DFT results

Formula, Space group, observed, Theory, G [GPa], Young modulus [GPa]
cubic Ac4Ir6O19, I23, -, r²SCAN, 67, 175
orthorhombic Cu2S2SeSn, Imm2, -, PBEsol, 27, 73
MnBe7Sn8Sb16, I-4, -, r²SCAN, 31, 78
Cu4MnTe4, I-42m, -, r²SCAN, 21, 56
tetragonal Cd8PdSb32Sn16Zn7, P-4, -, r2SCAN+rVV10, 18, 48
CdBiAs, P3m1, -, r2SCAN+rVV10, 21, 55
MnNi5, Cmmm, -, r²SCAN, 100, 256
orthorhombic GdLiO2, Pnma, -, r²SCAN, 57, 147
hexagonal CrSe6Ta3, P6_322, -, r²SCAN, 56, 133
Pb7Bi4Se13, C2/m, -, r²SCAN, 19, 48
orthorhombic K2S2TeTi, Cmcm, -, r2SCAN+rVV10, 15, 38
cubic Co3Sn7, Im-3m, -, r²SCAN, 48, 125
copper molybdate-III, -, -, r2SCAN+U, 54, 139
clinopyroxene zinc metasilicate, -, -, r2SCAN+rVV10, 55, 139
hexagonal B3Os2, P6_3/mmc, -, r²SCAN, 219, 545
tetragonal BeCu2GeS4, I-42m, -, r²SCAN, 44, 113
monoclinic Li2O3V, C2/m, -, r²SCAN, 79, 194
Fe2P-type palladium silicide, -, -, r²SCAN, 53, 146
hexagonal RuV3Zr2, P6_3/mmc, -, r²SCAN, 47, 129
CuAu, Imma, "CuAu (fcc, Fm-3m): Young's modulus 102.97 GPa (polycrystal)", r²SCAN, 37, 103
rhombohedral NbSeTe, R3m, -, r2SCAN+rVV10, 26, 65
Hf2CoP, P21/m, -, r²SCAN, 95, 242
monoclinic CoCu2O5, C2/c, -, r²SCAN, 90, 232
Cs2TaNiSe4, C2/c, -, r2SCAN+rVV10, 7, 19
NiIr3, I4/mmm, -, r²SCAN, 176, 448
hexagonal Cd7Ga, P-6m2, -, r²SCAN, 14, 39
tetragonal Ge2InY2, P4/mbm, -, r²SCAN, 36, 92
tetragonal Gd3N3Ni2Si2, I4/mmm, -, r²SCAN, 91, 231
orthorhombic GeLi2Te4Tl2, Ibam, -, r2SCAN+rVV10, 9, 22
tetragonal CoGe2MnPr, I-4m2, -, r²SCAN, 70, 168
rock-salt gallium telluride, -, -, r2SCAN+rVV10, 25, 66
ZnNiW2O8, P2/c, -, r2SCAN+U, 65, 173